Formula, Space group, Case, Functional, Remark, Result
monoclinic HfO2, P21/c, "In on Hf's site next to N on O's site, charge -1, spin 1/2, on the O site with 3 Hf at a mean 2.08 Å, about C1 symmetry, nucleus: O with 3 Hf at 2.04 to 2.14 Å, 2.81 Å from the atom with the most spin", r2SCAN on HSE06 geometries, this charge is never the stable one, quadrupole coupling eQVzz/h of ¹⁷O -0.58 MHz; net spin on the atom (in its Voronoi cell) 0.034 electrons
alpha-Al2O3, R-3c, "Hf on Al's site next to interstitial O, charge 0, spin 1/2, about C1 symmetry, nucleus: O with 2 O at 1.88 to 2.12 Å, 2 Al at 1.89 to 1.91 Å and 1 Hf at 2.08 Å, part of the defect, 1.88 Å from the atom with the most spin", r2SCAN on HSE06 geometries, this charge is never the stable one, quadrupole coupling eQVzz/h of ¹⁷O -6.01 MHz; net spin on the atom (in its Voronoi cell) 0.398 electrons
monoclinic ZrO2, P21/c, "Cl-on-O substitution complexed with a Ta-on-Zr substitution, charge -1, spin 1/2, on the O site with 3 Zr at a mean 2.09 Å, about C1 symmetry, nucleus: O with 2 Zr at 2.06 to 2.13 Å and 1 Ta at 2.09 Å, 2.09 Å from the atom with the most spin", DD-PBE0 on HSE06 geometries, "this charge is never the stable one; the sign means little, as η is near 1", quadrupole coupling eQVzz/h of ¹⁷O -1.55 MHz